DFT results

r2SCAN run on Al₃Ru₄B₂ in P4/mmm finished: calculated bandgap = 0.00 eV
r²SCAN+rVV10 run on C₆H₆N₉Na₃O₃ in P6̄2c finished: electron mass m* in the basal (ab) plane = 29 m_0, me* along c = 6.0 m_0
r²SCAN+rVV10 run on PaSc₃Rb₃Te₈ in R3̄m finished: on-site magnetic moment m_Pa = 1.05 Bohr magnetons
r²SCAN+rVV10 run on YInPo2 in R-3m finished: imaginary part of the dielectric constant due to interband transitions at 3 eV = 21, imaginary part of the dielectric constant due to interband transitions at 5 eV = 6.3
r²SCAN+rVV10 shifted to the HSE06 gap run on C12H8N2O4S in C2/c finished: long-wavelength index of refraction = 2.01, high-frequency dielectric constant = 4.04, refractive index n (λ = 589 nm) = 2.24, birefringence Δn at long wavelengths = 0.644, Δn(589 nm) = 0.995, photon energy at which the direct absorption coefficient reaches 1 μm⁻¹ = 2.62 eV
r2SCAN run on Pt₂PuSi₂ in P4/nmm finished: highest spin moment in any atom-centred sphere = 4.94 Bohr magnetons
r²SCAN+rVV10 run on RbFrBr₂ in R3̄m finished: hole effective mass mh* in the (001) plane = 4.1 m_0, hole mass parallel to the c-axis = 3.6 m_0
HSE06 run on CuLaSrTe₃ in Pnma finished: calculated bandgap = 1.38 eV
r²SCAN+U run on MoAlCa₂O₆ in P2₁/c finished: hole effective mass at 4° from the c* axis = 3.1 m_0, hole effective mass at 4 degrees from the crystallographic a direction = 6.6 m_0, mh* along b = 7.5 m_0
r²SCAN+rVV10 run on C₂₄H₂₆N₄O₆S₂ in P1̄ finished: average Bader charge of C = 0.11 e, average Bader charge of H = 0.17 e, average Bader charge of O = -1.41 e, average Bader charge of N = -1.34 e, average Bader charge of S = 3.37 e
GW (G0W0@r²SCAN) run on In₃CuSe₅ in P1 finished: spectral weight of the quasiparticle peak at the VBM = 0.69, Z(CBM) = 0.77
r2SCAN run on Pd₂LuEu in P4/mmm finished: real part of the dielectric function at 633 nm = -7.1, imaginary part of the relative permittivity at 633 nm = 14